Calculated properties

Within Boltzmann equation in PET-MAD, on a structure that the potential relaxed and DFT didn't, MgSiP2 in I-42d (temperature: 300) is found to have a relative weight of the Wigner coherence term in κ_lat at room temperature (BTE with an ML interatomic potential) of 0.94 %, a proportion of heat-carrying phonon scattering due to 4-phonon interactions at room temperature (Peierls-Boltzmann equation, machine-learning force field) of 6.1 %, a phonon mean free path at 50% cumulative lattice thermal conductivity at room temperature (BTE, machine-learning potential) of 200.0 nm, a BTE-calculated a-axis lattice thermal conductivity κL at room temperature using a machine learning potential (MLP) of 30.05 W/m-K, a κL along b at room temperature (BTE, MLIP) of 30.05 W/m-K and a κph ∥ c (300 K, BTE, ML potential) of 28.57 W/m-K.
C49 HfGe2 was studied in G0W0@r2SCAN, where its excited-electron lifetime at 2 eV from one-shot GW equals 15.1 fs, its electron IMFP at 2 eV (G0W0) equals 7.9 nm, its electron IMFP at 5 eV (G0W0) equals 1.4 nm, its G0W0 quasiparticle lifetime of holes 2 eV below the Fermi level equals 17.8 fs and its hole IMFP at 2 eV (G0W0) equals 11.0 nm.
Within r2SCAN+rVV10, FeAl2S4 in P-3m1 is found to have a volume of 20 Å³ per atom.
The (331) surface of La2Rh6B in Fm-3m was studied in r2SCAN, where its work function Φ equals 3.6 eV.
Within r2SCAN, the (001) facet of Tl5NdS4 in C2/m (remark: may be polar) is found to have a surface energy σ of 0.2 J/m2.
Within r2SCAN+rVV10, MgZn2Te3 in Cc is found to have a direction-averaged CLTE at room temperature (full QHA with r2SCAN) of 7.2 ppm/K, a degree of cancellation of the positive thermal expansivity contribution by negative-γ phonon modes at room temperature (r2SCAN meta-GGA) of 28 % and a (∂T/∂P)_S at room temperature (r2SCAN+vdW) of 4.73 K/GPa.
La3AgSiS7 in P63 was studied in r2SCAN, where its computed band gap Eg equals 2.3 eV.
RbAuSe in Cmcm was studied in r2SCAN+rVV10, where its elastic shear modulus equals 8 GPa and its elastic modulus equals 21 GPa.
NiAs2O4 in P4_2/mbc was studied in r2SCAN, where its volume equals 14 Å³ per atom.
Au2InGa2 in P6_3/mmc was studied in r2SCAN, from the Fermi surface, where its mean plasma frequency equals 6.43 eV.
CaLa2Sb2 in P4/mbm was studied in r2SCAN+rVV10, where its density equals 5.79 g/cc, its energy relative to the most stable decomposition products equals -8 meV atom⁻¹, its cohesive energy of the solid equals 4.52 eV atom⁻¹ and its density of states at the Fermi level equals 0.30 per eV per atom.
Within r2SCAN, the (112) facet of LiMg3Ga3 in Cmcm is found to have a surface energy σ of 0.7 J/m2.
Within PBEsol with ACBN0's U's, MgZn2Se3 in Cc is found to have an average p-shell U value of the most electronegative anion from the ACBN0 functional of 4.9 eV.
Within HSE06, wolframite-type ScTaO4 in P2/c is found to have a computed lowest direct bandgap of 5.83 eV and a computed band gap with SOC of 5.82 eV.
InGeSe in R-3m (wavelength: 850, thickness: 600, diameter: 5, bias: 1.2, gap: HSE06, bands: hse06, electron mobility: 270) was studied in AMSET (on HSE06's bands) (remark: with an input set by hand), where its hole drift mobility in the photodiode equals 317.1 cm²/(V s).
Tl3ScSe3 in P21/m was studied in r2SCAN+rVV10, where its E_f equals -1.0 eV atom⁻¹.